Computed values

Compound & Case & Functional & Remark & Result \\
\hline
W diffusion along the coincidence interface of Mo(110) with Si-terminated 3C-SiC(111) & 6:5 supercell match, relative rotation 19.5°, with the strain (2.3% and 0.2%) applied to SiC & r2SCAN & this method missed its lab check; an idealized interface; may depend on the cell's width & migration energy of the substitutional tungsten–molybdenum vacancy complex along [$\bar{1}$11] 2.53 eV; migration energy of the substitutional tungsten–molybdenum vacancy complex along [1$\bar{1}$2] 2.53 eV; barrier to tungsten migration by an interstitial or interstitialcy mechanism along [$\bar{1}$11] 1.38 eV; barrier to tungsten migration by an interstitial or interstitialcy mechanism along [1$\bar{1}$2] 2.10 eV \\
W diffusion along a Σ9 symmetric tilt grain boundary in bcc Mo with (114) boundary plane and [1$\bar{1}$0] tilt axis & - & PBEsol & the same calculation in r2SCAN missed its lab check & migration energy of the substitutional tungsten–molybdenum vacancy complex along [1$\bar{1}$0] 1.33 eV; migration energy of the substitutional tungsten–molybdenum vacancy complex along [22$\bar{1}$] 1.33 eV; barrier to tungsten migration by an interstitial or interstitialcy mechanism along [1$\bar{1}$0] 1.02 eV; barrier to tungsten migration by an interstitial or interstitialcy mechanism along [22$\bar{1}$] 1.10 eV \\